With r2SCAN+rVV10, we obtain for the reaction Cl* + H* → HCl(g) (recombinative desorption) at neighbouring atoms of two dimers in one row (Si-Cl and Si-H) on otherwise H-covered Si(001)-2×1, with one P atom as the first atom's partner in its dimer (no H on P, 2.36 nm² cell) a zero-point correction to the reaction energy (to the separated products) of -0.08 eV.
Calculations on a single O2 molecule in an interstitial position in amorphous 2:1 In-Ga oxide (at a site beside a void where it rests at charge 0 as a triplet O2 molecule, with O bonded to Ga at 2.33 Å, and O bonded to In at 2.41 Å) with HSE06 (remark: a learned potential made the glass; not checked against measurements, and a related check on crystals missed; one site in one model; includes a lasting rearrangement of the glass) yield a transition level below conduction band (0/-2) of 0.76 eV and a transition level below conduction band (-1/-2) of 0.26 eV.
With HSE06, we obtain for a Ge dopant on a N site in β-Si3N4 (P6_3/m) (most stable configuration of each charge state) (remark: its two charges lie on unlike sites or axes; not checked against measurements) a transition level above valence band (+3/+1) of 0.59 eV, a pressure coefficient of the transition level's height above the valence band (+3/+1) of 41 meV/GPa and a pressure coefficient of the transition level's depth below the conduction band (+3/+1) of -27 meV/GPa.
Calculations on the Σ11 (7 7 10)/(1 1 14)[1-10] asymmetric tilt grain boundary in bcc Mo with r2SCAN yield a shortest Mo-Mo distance of 2.43 Å.
With scalar-relativistic r2SCAN, we obtain for an isolated neutral B–Ca atom pair (most stable electronic state found) an energy of the next electron configuration found above the lowest (0.1 Å apart) of 0.14 eV, an energy of the next electron configuration found above the lowest (1.4 Å apart) of 0.76 eV, an energy of the next electron configuration found above the lowest (1.5 Å apart) of 0.42 eV, an energy of the next electron configuration found above the lowest (1.6 Å apart) of 0.09 eV, an energy of the next electron configuration found above the lowest (1.8 Å apart) of 0.59 eV and an energy of the next electron configuration found above the lowest (2.2 Å apart) of 0.62 eV.
With PBEsol, we obtain for Sr-Hf co-doped wurtzite AlN with 25% Sr and 25% Hf on the cation sites (zero stress, one Al24Sr12Hf12N48 special quasirandom structure (SQS), single-domain) (remark: not checked against measurements) a piezoelectric constant e33 of 1.72 C/m², a piezoelectric constant e31 of -0.41 C/m², a piezoelectric constant e15 of -0.32 C/m² and a piezoelectric constant e31,f of a clamped film of -1.65 C/m².
With rev-vdW-DF2, we obtain for the reaction IrCl* → Ir* + Cl* on Ir(111) a Ir-Cl distance in the transition state (breaking bond) of 3.48 Å, a magnitude of the transition state's imaginary frequency (rigid slab) of 79 cm-1, a net Bader charge on the adsorbate in the transition state of -0.41 e and a zero-point correction to the forward barrier of -0.01 eV.
Calculations on the reaction SiHI* → SiI* + H* on Si-terminated IrSi(011) (axes b < a < c) with harmonic transition-state theory on rev-vdW-DF2 (remark: this method missed its lab check on barriers; the saddle has no imaginary mode on a rigid slab) yield a log10 of the forward rate constant in s⁻¹ (200 °C) of 8.3, a log10 of the forward rate constant in s⁻¹ (300 °C) of 9.0 and a log10 of the forward rate constant in s⁻¹ (400 °C) of 9.6.
Calculations on gaseous HSO2 (name: hydridodioxosulfur) with ωB97M-V//ωB97X-D3(BJ) yield an adiabatic electron affinity of 2.57 eV.
With HSE06, we obtain for P on Ga's site in zinc-blende GaAs (F-43m) (in its lowest form at each charge) (remark: the same atoms are lower as another defect) a transition level above the valence band top at a hydrostatic volume change of -1.5% (+1/0) of 0.884 eV, a transition level above the valence band top at a hydrostatic volume change of +1.5% (+1/0) of 0.931 eV, a transition level above the valence band top at -2% biaxial strain in the (001) plane in the most favourable orientation (+1/0) of 0.790 eV, a transition level above the valence band top at +2% biaxial strain in the (001) plane in the most favourable orientation (+1/0) of 0.805 eV, a transition level above the valence band top at -1% strain under uniaxial stress along [110] in the most favourable orientation (+1/0) of 0.822 eV and a transition level above the valence band top at +1% strain under uniaxial stress along [110] in the most favourable orientation (+1/0) of 0.867 eV.
Calculations on the reaction OH* + benzotriazole → C6H4N3* + H2O on SiOCH, modeled as methylated amorphous SiO2 with 2.8 Si-CH3 and 1.4 OH per nm² (lateral cell area: 1.45 nm²) with rev-vdW-DF2//r2SCAN+rVV10 (remark: r2SCAN+rVV10 missed its lab check on barriers; one patch of a glass that a learned potential made; the slab may have a lower form) yield an activation barrier (from the adsorbed state) of 1.40 eV and a transition-state energy (relative to the separated reactants) of 0.50 eV.
Calculations on the reaction Si2H6* → 2 SiH3* on Si-terminated TaSi2(10-12) with r2SCAN+rVV10//rev-vdW-DF2 (remark: not checked against measurements; an adsorbate has partly split) yield a reaction energy (each species adsorbed separately) of -0.48 eV.
Calculations on BrF3 on clean Cu(111) (coverage 1.14 per nm², reacted: split into Br (on Cu) and 3 × F (on Cu), 3 Br-F bonds opened) with vdW-DF2 (remark: the same calculation in r2SCAN+rVV10 missed its lab check) yield a reactive adsorption energy from the gas (negative if exothermic) of -7.11 eV.
With ωB97M-V//ωB97X-D3(BJ), we obtain for gaseous LiH (name: lithium hydride) (remark: not checked against measurements) a vertical ionization energy of 8.22 eV, an adiabatic ionization energy (the cation is in loosely held pieces) of 7.78 eV and a vertical electron affinity of 0.10 eV.
With ωB97M-V/C-PCM//B3LYP-D4, we obtain for the aqueous SiHF2-H + H2O reaction (Si-H cleavage) (extra explicit H2O: 3, medium: pure water, mechanism: associative) (remark: this method missed its lab check; the change with temperature is unreliable) a log10 of the Eyring rate per bond in s⁻¹ (80 °C, in pure water) of 0.5 and a log10 of the Eyring rate per bond in s⁻¹ (160 °C, in pure water) of 1.4.
With r2SCAN, we obtain for a Zn atom (bonded to 4 O; 3.86 Å from the defect) at interstitial H (charge -1; as H on metal; nearest metals Ga at 1.6 Å, Zn at 2.4 Å, In at 2.7 Å, In at 3.3 Å and In at 3.3 Å) in amorphous oxide with a metal composition of In:Ga:Zn = 2:1:1 (remark: such values missed their lab check; a learned potential made the glass; usually not the lowest form at this charge) a quadrupole coupling C_Q of ⁶⁷Zn of 27.9 MHz and a field-gradient asymmetry η of 0.78.